{"formula": "O interstitial in amorphous In-Zn-O (In:Zn = 1:3)", "case": "at a site where it rests at charge 0 as a peroxide ion, with O bonded to Zn at 1.94 Å, In at 2.17 Å, and O bonded to Zn at 1.98 Å, In at 2.24 Å, In at 2.63 Å", "xc": "r2SCAN meta-GGA", "remark": "a learned potential made the glass; not checked against measurements, and a related check on crystals missed; a single hole may be bound too weakly; one site in one model; includes a lasting rearrangement of the glass", "effective two-electron correlation energy (U_eff) [eV]": -0.60}
{"formula": "Si dangling bond bonded to two O atoms and one Si atom near the interface between SiO2 and Si(111)", "case": "distance from interface 1 into the amorphous SiO2: 1.4 Å", "xc": "HSE06 hybrid DFT", "remark": "one site in one model; this method missed its lab check", "spacing of the (q/q−1) and (q+1/q) charge transition levels, U_eff = ε(q/q−1) − ε(q+1/q), at q = 0 [eV]": 1.00}
{"formula": "substitutional N at the O site in low-density amorphous InGaZnO4 (ρ = 5.24 g/cm³)", "case": "at an O position whose bonds measured 1.86 and 1.89 Å to Zn and 2.05 Å to In before the defect was introduced", "xc": "r2SCAN meta-GGA", "remark": "a learned potential made the glass; not checked against measurements, and a related check on crystals missed; a single hole may be bound too weakly; one site in one model", "effective two-electron correlation energy (U_eff) [eV]": 0.80}
{"formula": "Si monovacancy near the interface between HfO2 and Si(001)", "case": "4-fold Si-coordinated site in Si, 1.7 Å away from interface 1, where the upper Si(001) face meets HfO2", "xc": "HSE06 hybrid DFT", "remark": "one site in one model; the carrier is trapped on other atoms nearby; not converged with the cell's size; this method missed its lab check", "spacing of the (q/q−1) and (q+1/q) charge transition levels, U_eff = ε(q/q−1) − ε(q+1/q), at q = -1 [eV]": 0.38}
{"formula": "an O vacancy near the interface of SiO2 on Si0.75Ge0.25(001) strained to Si", "case": "2.7 Å into the amorphous SiO2 from interface 1, at a site bonded to 2 Si", "xc": "TASK", "remark": "one site in one model; not converged with the cell's size; the same calculation in HSE06 missed its lab check", "spacing of the (q/q−1) and (q+1/q) charge transition levels, U_eff = ε(q/q−1) − ε(q+1/q), at q = +1 [eV]": -2.24}
{"formula": "a Si vacancy near the interface of pseudomorphic Si0.5Ge0.5 on Si(001)", "case": "7.7 Å into the Si0.5Ge0.5 from interface 1, at a site bonded to 2 Ge + 2 Si", "xc": "HSE06 hybrid DFT", "remark": "one site in one model; this method missed its lab check", "spacing of the (q/q−1) and (q+1/q) charge transition levels, U_eff = ε(q/q−1) − ε(q+1/q), at q = -1 [eV]": 0.25}
{"formula": "As vacancy near the interface of Al2O3 on cation-terminated In0.5Ga0.5As(001)", "case": "In0.5Ga0.5As side of interface 2 between the lower cation-terminated In0.5Ga0.5As(001) surface and Al2O3, depth 4.8 Å, site bonded to 2 Ga and 2 In", "xc": "HSE06 hybrid DFT", "remark": "one site in one model; this method missed its lab check", "spacing of the (q/q−1) and (q+1/q) charge transition levels, U_eff = ε(q/q−1) − ε(q+1/q), at q = +2 [eV]": -0.62, "spacing of the (q/q−1) and (q+1/q) charge transition levels, U_eff = ε(q/q−1) − ε(q+1/q), at q = +1 [eV]": 1.23, "spacing of the (q/q−1) and (q+1/q) charge transition levels, U_eff = ε(q/q−1) − ε(q+1/q), at q = 0 [eV]": -0.24}
{"formula": "N_O in amorphous In-Ga-Zn-O (In:Ga:Zn = 2:3:1)", "case": "at the oxygen site bound to gallium at 1.87 and 2.04 Å and to indium at 2.26 and 2.41 Å prior to defect formation", "xc": "HISS", "remark": "a learned potential made the glass; not checked against measurements, and a related check on crystals missed; a single hole may be bound too weakly; one site in one model; may include the glass's own relaxation", "effective two-electron correlation energy (U_eff) [eV]": 0.22}
{"formula": "O interstitial near the amorphous HfO2/amorphous InGaZnO4 interface", "case": "1.8 Å into the amorphous HfO2 from interface 1, bonded to 3 Hf at charge +2, bonded to 1 Ga + 2 Hf + 1 In at charge -2", "xc": "HSE06 hybrid DFT", "remark": "one site in one model; the defect moves or rebonds away from this site; not converged with the cell's size; this method missed its lab check", "spacing of the (q/q−1) and (q+1/q) charge transition levels, U_eff = ε(q/q−1) − ε(q+1/q), at q = +1 [eV]": -0.95}
{"formula": "peroxide O-O bond arising from self-trapping of holes (net charge +2) in amorphous In-Ga-Zn-O with [In]:[Ga]:[Zn] = 4:2:3", "case": "on atoms within a few Å of an O site at the VBM, initially bonded to Zn (1.91 Å), In (2.11 Å) and In (2.12 Å)", "xc": "HSE06 (relaxed in HSE06)", "remark": "a learned potential made the glass; not checked against measurements, and a related check on crystals missed; one site in one model", "effective two-electron correlation energy (U_eff) [eV]": -0.14}
{"formula": "O2 interstitial in amorphous In-Ga oxide with a cation ratio of In:Ga = 1:1", "case": "at a site beside a void where it rests at charge 0 as a triplet O2 molecule, with O bonded to In at 2.43 Å, and O bonded to In at 2.42 Å", "xc": "DD-PBE0", "remark": "a learned potential made the glass; not checked against measurements, and a related check on crystals missed; one site in one model", "effective two-electron correlation energy (U_eff) [eV]": 0.79}
{"formula": "O interstitial defect in amorphous Ga2O3", "case": "peroxo species when q = 0, r(O–Ga) = 1.97, 2.01 Å and, for the partner atom, r(O′–Ga) = 1.88, 2.12 Å", "xc": "HSE06 hybrid DFT", "remark": "a learned potential made the glass; not checked against measurements, and a related check on crystals missed; a single hole may be bound too weakly; one site in one model", "effective two-electron correlation energy (U_eff) [eV]": -1.05}
{"formula": "O interstitial in amorphous Ga-Zn-O (Ga:Zn = 2:1)", "case": "at a site where it rests at charge 0 as a peroxide ion, with O bonded to Ga at 1.89 Å, Ga at 2.00 Å, Zn at 2.45 Å, and O bonded to Zn at 1.97 Å, Ga at 2.07 Å", "xc": "HSE06 (relaxed in HSE06)", "remark": "a learned potential made the glass; not checked against measurements, and a related check on crystals missed; one site in one model", "effective two-electron correlation energy (U_eff) [eV]": -0.94}
{"formula": "interstitial C near the interface of SiO2 on 4H-SiC(11-20)", "case": "0.9 Å into the amorphous SiO2 from interface 1, bonded to 1 C + 2 Si at charge +2, bonded to 1 C + 2 Si at charge -2", "xc": "HISS", "remark": "one site in one model; includes a wider rearrangement of the stack; its depth differs with its charge; the same calculation in HSE06 missed its lab check", "spacing of the (q/q−1) and (q+1/q) charge transition levels, U_eff = ε(q/q−1) − ε(q+1/q), at q = +1 [eV]": 1.11}
{"formula": "N3≡Ga• dangling bond near the SiO2/Al0.25Ga0.75N polar-face interfaces", "case": "0.6 Å inside Al0.25Ga0.75N from interface 1, where its (0001) metal face meets SiO2", "xc": "TASK", "remark": "one site in one model; the same calculation in HSE06 failed its lab check on Si and SiC", "spacing of the (q/q−1) and (q+1/q) charge transition levels, U_eff = ε(q/q−1) − ε(q+1/q), at q = 0 [eV]": 1.10}
{"formula": "amorphous gallium zinc oxide (1:5 Ga:Zn) with one O replaced by N", "case": "4-fold O site, pre-defect Zn–O distances 1.89/1.94/1.96/2.19 Å", "xc": "HSE06 (relaxed in HSE06)", "remark": "a learned potential made the glass; not checked against measurements, and a related check on crystals missed; one site in one model", "effective two-electron correlation energy (U_eff) [eV]": 0.00}